Simulation summary

Crystal  Symmetry  Method  Bulk elastic modulus [GPa]
Zr4Ni2N  Fd-3m, No. 227  r²SCAN  155
KPt2Se3  P-3m1, No. 164  r²SCAN  29
Cs2GeTe4  Pnma, No. 62  r²SCAN  13
Fe7PtN2  Fm-3m, No. 225  r²SCAN  210
Ru7B3  P6_3mc, No. 186  r²SCAN  313
FeB-type YNi  -  r²SCAN  82
Pr3ScCo8Sb8  P4/mmm, No. 123  r²SCAN  102
NaY(SO4)2  C2/m, No. 12  r²SCAN+rVV10  33
GdPtSn  P-62m, No. 189  r²SCAN  116
Sc5Rh4Ge10  P4/mbm  r²SCAN  124
MgMo2O4  I-4m2, No. 119  r²SCAN  160
Y3MnAu5  R-3, No. 148  r²SCAN  99
NbCo47Ga16  Fmm2, No. 42  r²SCAN  181
IrNb15N20  Cm, No. 8  r²SCAN  280
CaZrPt2As2  P6_3/mmc, No. 194  r²SCAN  109
Ag8Hg3Ge4WO16  P1, No. 1  r²SCAN  59